DFT results

Sn2Pb3Se2Te3 in R3m by r2SCAN+rVV10 -> calculated band-gap energy 0.4 eV
W3Mo5 in P-4m2, fixed Ta3Mo5 cell by MS0 -> calculated band-gap energy 0.0 eV
NiAg7 in Fm-3m by MN12-SX -> calculated band-gap energy 0.0 eV
Pt2CuLi in Fm-3m by HSE06 hybrid DFT -> calculated band-gap energy 0.0 eV
LaYSc2Ge2O10 in C2 by B3PW91 -> calculated band-gap energy 5.8 eV
CaCu2SiS4 in I-42m, fixed SrCu2SiS4 cell by HSE06 hybrid DFT -> calculated band-gap energy 2.7 eV
In2GaAlP4 in Pm, uniaxial ε_[010] = -3%, ε_⊥ = 0 by SCAN+rVV10 -> calculated band-gap energy 1.2 eV; vs expt.: unstrained Al0.25Ga0.25In0.5P (alloy, F-43m): band gap 2.25 eV (disordered alloy, at direct-indirect crossover composition)
Nb10CrRe in I4/mmm by r2SCAN+rVV10 -> calculated band-gap energy 0.0 eV
LaAl3 in Pmmn by HSE06 hybrid DFT -> calculated band-gap energy 0.0 eV
Sn5S2Te3 in Cm by optB88-vdW -> calculated band-gap energy 0.0 eV
TlPd5As in P4/mmm by HSE06 hybrid DFT -> calculated band-gap energy 0.0 eV
CdSiF6 in R-3 by DD-RSH-CAM -> calculated band-gap energy 12.2 eV